Computed values

DFT-r2SCAN gives an O self-interstitial in strontium manganese oxide (Sr₂Mn₂O₅) in Pbam, #55 an interstitial oxygen binding energy of 2.00 eV, an excess volume of the cell with one added O atom over the pristine cell of 0.1 Å3, a ΔM_tot of the cell on adding one O atom of 0.00 μ_B and a magnitude of the volume change on inserting one O atom of 0.1 Å3.
DFT-r2SCAN gives an O interstitial defect in hafnium copper germanide (Hf₅CuGe₃) in P6₃/mcm, #193 an interstitial oxygen binding energy of 2.55 eV, an excess volume of the cell with one added O atom over the pristine cell of 12.4 Å3 and a ΔM_tot of the cell on adding one O atom of 0.00 μ_B.
DFT-r2SCAN predicts that interstitial O in NbGe2 in I4/mmm (remark: in a cell of 15 atoms) has an interstitial oxygen binding energy of 0.90 eV and an excess volume of the cell with one added O atom over the pristine cell of 11.5 Å3.
DFT-r2SCAN gives interstitial O in Cs3SbO4 in Pnma an interstitial oxygen binding energy of -0.79 eV, an excess volume of the cell with one added O atom over the pristine cell of 3.4 Å3 and a ΔM_tot of the cell on adding one O atom of 0.00 μ_B.
DFT-r2SCAN predicts that an O interstitial defect in niobium boride (NbB) in Pnma, #62 (remark: sensitive to the k-mesh) has an interstitial oxygen binding energy of 0.12 eV.
DFT-r2SCAN gives interstitial O in NbSb2 in C2/m an interstitial oxygen binding energy of 1.55 eV, an excess volume of the cell with one added O atom over the pristine cell of 9.6 Å3 and a ΔM_tot of the cell on adding one O atom of 0.00 μ_B.
DFT-r2SCAN predicts that an O interstitial defect in Zr₂Sn intermetallic in Pnma, #62 has an interstitial oxygen binding energy of 4.70 eV, an excess volume of the cell with one added O atom over the pristine cell of 5.6 Å3 and a ΔM_tot of the cell on adding one O atom of 0.00 μ_B.
DFT-r2SCAN predicts that an O self-interstitial in tetragonal Ba₂YCu₃O₆ has an interstitial oxygen binding energy of 1.12 eV, an excess volume of the cell with one added O atom over the pristine cell of 0.1 Å3, a ΔM_tot of the cell on adding one O atom of 0.00 μ_B and a magnitude of the volume change on inserting one O atom of 0.1 Å3.
DFT-r2SCAN gives an O interstitial defect in B2 TiFe an interstitial oxygen binding energy of 3.14 eV, an excess volume of the cell with one added O atom over the pristine cell of 7.6 Å3 and a ΔM_tot of the cell on adding one O atom of 0.00 μ_B.
r2SCAN+U gives interstitial O in Ba2SrFe2TiO8 in P4/mmm (remark: may include the filling of a band) an interstitial oxygen binding energy of 0.27 eV.
DFT-r2SCAN predicts that an O self-interstitial in LSO (Lu₂SiO₅) has an interstitial oxygen binding energy of -1.17 eV, an excess volume of the cell with one added O atom over the pristine cell of 7.6 Å3 and a ΔM_tot of the cell on adding one O atom of 0.00 μ_B.
DFT-r2SCAN gives an O self-interstitial in lanthanum copper oxide (La₂CuO₄) in Cmce, #64 an interstitial oxygen binding energy of -0.22 eV, an excess volume of the cell with one added O atom over the pristine cell of 4.5 Å3 and a ΔM_tot of the cell on adding one O atom of 0.00 μ_B.
DFT-r2SCAN predicts that interstitial O in Ba5Sn2O9 in I4/mmm has an interstitial oxygen binding energy of 0.22 eV, an excess volume of the cell with one added O atom over the pristine cell of 10.8 Å3 and a ΔM_tot of the cell on adding one O atom of 0.00 μ_B.
r2SCAN+U gives an O self-interstitial in Ba₄CaLaFe₆O₁₆ in P4/mmm, #123 an interstitial oxygen binding energy of 0.13 eV, an excess volume of the cell with one added O atom over the pristine cell of 0.4 Å3, a ΔM_tot of the cell on adding one O atom of -0.26 μ_B and a magnitude of the volume change on inserting one O atom of 0.4 Å3.
DFT-r2SCAN predicts that an O interstitial defect in Zr₂Pb intermetallic in Pnma, #62 (remark: in a cell of 24 atoms) has an interstitial oxygen binding energy of 4.85 eV and an excess volume of the cell with one added O atom over the pristine cell of 5.9 Å3.
DFT-r2SCAN predicts that interstitial O in Ba4Nd2Cu5TaO14 in P4/mbm (remark: 4f moments left out) has an interstitial oxygen binding energy of 1.16 eV, an excess volume of the cell with one added O atom over the pristine cell of -0.1 Å3, a ΔM_tot of the cell on adding one O atom of 0.00 μ_B and a magnitude of the volume change on inserting one O atom of 0.1 Å3.